Calculated properties

Pt incorporated on the Zr sublattice (PtZr) in monoclinic zirconia (space group No. 14) (charge -1, spin 1/2, about C1 symmetry, nucleus: Pt with 6 O at 1.98 to 2.29 Å, part of the defect and with the most spin) was studied in r2SCAN on HSE06 geometries (remark: transition-metal guests' couplings missed their lab check; this charge is never the stable one; much of the isotropic part may be the PAW potential's error; the orbital term is left out, and may be large; in a test radical the isotropic part was over 25% off the all-electron value), where its isotropic ¹⁹⁵Pt hyperfine coupling a equals 650 MHz.